Calculated properties

crystal	symmetry	method	remark	result
hexagonal SnCu2Li	P6_3/mmc	the RPA on formation and cohesion (on r2SCAN's orbitals)	from white Sn	ACFDT-RPA formation energy -0.25 eV/atom
hexagonal WP	P-6m2	the RPA on formation and cohesion (on r2SCAN's orbitals)	-	ACFDT-RPA formation energy -0.41 eV/atom; RPA atomization energy per atom 6.30 eV/atom
tetragonal Ag4Li	I4/m	the RPA on formation and cohesion (on r2SCAN's orbitals)	-	ACFDT-RPA formation energy -0.09 eV/atom; RPA atomization energy per atom 2.57 eV/atom